Calculated properties

compound & symmetry & system & method & remark & E$_{surf}$ [J/m2] \\
\hline
D022 TaNi$_3$ & I4/mmm & (100) face, 7.2 Å thin film & vdW-DF2 & doubtful: it includes the strain energy of another functional's geometry & 2.1 \\
Ag$_3$Al & R$\bar{3}$m & (11$\bar{2}$0) face, 4.3 Å thin film & r2SCAN meta-GGA & - & 1.1 \\
Ga3Al2N3P2 & R3m & (11-20) surface, 5.1 Å film & HSE06 hybrid DFT & doubtful: it includes the strain energy of another functional's geometry & 0.9 \\
L12 CrPt3 & Pm-3m & (311) surface, 5.8 Å film & vdW-DF-cx & doubtful: it includes the strain energy of another functional's geometry & 2.7 \\
Co$_5$Ni$_2$ & C2/m & (001) face, 10.8 Å thin film & EAM (force field) & - & 3.1 \\
Nb$_4$VIr$_5$ & P4/mmm & (101) face, 11.2 Å thin film & r2SCAN meta-GGA & - & 2.9 \\
YCo$_4$Sn$_2$Ge$_4$ & I$\bar{4}$2m & (001) face, 12.5 Å thin film & DFT-LDA & doubtful: it includes the strain energy of another functional's geometry & 1.6 \\
Pd$_2$Ni$_2$Zn$_3$ & R$\bar{3}$m & (10$\bar{1}$1) face, 7.0 Å thin film & HSEsol & doubtful: it includes the strain energy of another functional's geometry & 1.8 \\
Hf6InN & R-3 & (11-20) surface, 8.4 Å film & r2SCAN+SOC & doubtful: it includes the strain energy of another functional's geometry & 2.1 \\
MgPt$_2$In & I4/mmm & (100) face, 4.2 Å thin film & HSE06 hybrid DFT & doubtful: it includes the strain energy of another functional's geometry & 1.3 \\
Pd$_2$Au$_3$CuSn$_6$ & C2/m & (110) face, 12.3 Å thin film & vdW-DF-C09 & doubtful: it includes the strain energy of another functional's geometry & 1.2 \\
Sc$_2$HfIr$_2$ & P$\bar{3}$m1 & (11$\bar{2}$0) face, 4.5 Å thin film & vdW-DF3-opt2 & doubtful: it includes the strain energy of another functional's geometry & 1.8 \\
Mo$_3$InS$_3$ & P6$_3$/m & (0001) face, 6.6 Å thin film & DFT-LDA & doubtful: it includes the strain energy of another functional's geometry & 1.2 \\
Ca5Pd2 & C2/c & (001) surface, 11.3 Å film & GGA-PBEsol & - & 0.8 \\
WNi4 & I4/m & (101) surface, 6.0 Å film & MEAM (force field) & - & 2.0 \\
Sr$_2$Pd & Pnma & (001) face, 9.6 Å thin film & r2SCAN+SOC & doubtful: it includes the strain energy of another functional's geometry & 0.4 \\
GaAlS3 & Pnma & (010) surface, 3.6 Å film & PET-OMat-S (machine-learned potential) & - & 0.2 \\
Mg$_4$Zr$_5$ & I4/mmm & (100) face, 18.8 Å thin film & PET-OMat-S (machine-learned potential) & - & 1.3 \\
B5SbAs4 & R3m & (11-20) surface, 3.4 Å film & GGA-PBEsol & - & 1.1 \\
KTiS$_2$ & R3m & (11$\bar{2}$0) face, 5.3 Å thin film & r2SCAN+D3(BJ) & - & 0.6 \\
Ga$_4$NP$_2$As & Cm & (010) face, 7.4 Å thin film & GGA-PBEsol & - & 0.7 \\
VO2 & I4/m & (100) surface, 15.0 Å film & DFT-LDA & doubtful: it includes the strain energy of another functional's geometry & 0.7 \\
BaSn$_3$ & P6$_3$/mmc & (0001) face, 10.8 Å thin film & GGA-PBEsol & - & 0.4 \\
TaWN & P4/nmm & (100) face, 7.7 Å thin film & HSE12s & doubtful: it includes the strain energy of another functional's geometry & 3.9 \\
V$_2$MoAu & P4/mmm & (110) face, 11.0 Å thin film & r2SCAN+D3(BJ)+SOC & - & 2.7 \\
SrRh2Ga2 & P4/nmm & (100) surface, 6.5 Å film & MACE-MPA-0 (machine-learned potential) & - & 1.0 \\
Ag9Cu & C2/m & (110) surface, 11.2 Å film & r2SCAN+D3(BJ)-ATM & doubtful: it includes the strain energy of another functional's geometry & 1.3 \\
TiAu$_9$ & C2/m & (010) face, 6.0 Å thin film & EAM (force field) & - & 1.0 \\
Be$_2$SeTe & I$\bar{4}$2d & (110) face, 11.4 Å thin film & SevenNet-l3i5 (machine-learned potential) & - & 0.4 \\
NiCu2 & P-3m1 & (10-11) surface, 10.2 Å film & MACE-MPA-0 (machine-learned potential) & - & 1.5 \\
Zr$_3$N$_2$ & Immm & (010) face, 9.0 Å thin film & r2SCAN meta-GGA & - & 1.6 \\
Sc4NiCu3 & P4/mmm & (110) surface, 6.7 Å film & HSE06 hybrid DFT & doubtful: it includes the strain energy of another functional's geometry & 1.4 \\